Simulation summary

Al1 In2 O6 Sc1 (R3), [0001] axis strained by +2%, remaining dimensions unchanged by DFT-PBEsol -> average nearest-neighbor distance ⟨d_NN⟩ 1.996 Å, shortest Sc nearest-neighbour distance 2.046 Å, maximum first-shell bond length around scandium 2.215 Å
HfPtSe4 (P2/m), -3.6% biaxial strain in the (100) plane, other dimensions held by PBE+D3(BJ) -> average nearest-neighbor distance ⟨d_NN⟩ 2.562 Å, shortest Pt nearest-neighbour distance 2.527 Å, maximum first-shell bond length around platinum 2.584 Å
S2 Se4 Zr3, two-dimensional crystal by DFT-PBE -> average nearest-neighbor distance ⟨d_NN⟩ 2.624 Å, z_max − z_min of the atomic positions 3.231 Å, lattice parameter a 3.758 Å, b-axis lattice constant 19.49 Å, avg. NN distance at the Zr site (6 neighbors) 2.658 Å
Cl6 In1 Li1 Rb2 (P4/mmm), in the Cs2LiInCl6 lattice by DFT-PBEsol -> average nearest-neighbor distance ⟨d_NN⟩ 2.672 Å, avg. NN distance at the Rb site (4 neighbors) 3.312 Å
O2 Zr1 (I4_1/amd), in the TiO2 lattice by DFT-PBE -> average nearest-neighbor distance ⟨d_NN⟩ 1.939 Å, avg. NN distance at the Zr site (6 neighbors) 1.975 Å
trigonal Te (P3_121), shear strain of +4.5% between the [1-100] and [0001] directions by PBE+D3(BJ) (remark: doubtful) -> average nearest-neighbor distance ⟨d_NN⟩ 2.901 Å, shortest Te nearest-neighbour distance 2.899 Å, maximum first-shell bond length around tellurium 2.905 Å
Al3 C3 Sc1 (P6_3/mmc), +2.25% (0001) biaxial strain, out-of-plane dimension fixed by DFT-r2SCAN -> average nearest-neighbor distance ⟨d_NN⟩ 2.090 Å, shortest C nearest-neighbour distance 1.975 Å, maximum first-shell bond length around carbon 2.097 Å
Mo1 S8 Ta1 V2 (P-6m2), +2.25% (0001) biaxial strain, out-of-plane dimension fixed by PBE+D3(BJ) -> average nearest-neighbor distance ⟨d_NN⟩ 2.413 Å, shortest S nearest-neighbour distance 2.382 Å, maximum first-shell bond length around sulfur 2.461 Å
Fe5 Ni5 Y2 (Amm2), +3% (001) biaxial strain, out-of-plane dimension fixed by DFT-PBE -> average nearest-neighbor distance ⟨d_NN⟩ 2.556 Å, shortest Y nearest-neighbour distance 2.824 Å, maximum first-shell bond length around yttrium 3.292 Å
Ba2LaAu3O7 (Pmmm), on the lattice of Ba2LaCu3O7 by DFT-r2SCAN -> average nearest-neighbor distance ⟨d_NN⟩ 2.126 Å, first-shell ⟨d⟩ at the Au site 2.023 Å
P1 S3 Ti1 (R-3), +2% (0001) biaxial strain, out-of-plane dimension fixed by PBE+D3(BJ) -> average nearest-neighbor distance ⟨d_NN⟩ 2.161 Å, shortest P nearest-neighbour distance 2.076 Å, maximum first-shell bond length around phosphorus 2.207 Å
Co3 Pt1 Si4 (Amm2), +1.5% (010) biaxial strain, out-of-plane dimension fixed by DFT-PBEsol -> average nearest-neighbor distance ⟨d_NN⟩ 2.359 Å, shortest Co nearest-neighbour distance 2.324 Å, maximum first-shell bond length around cobalt 2.914 Å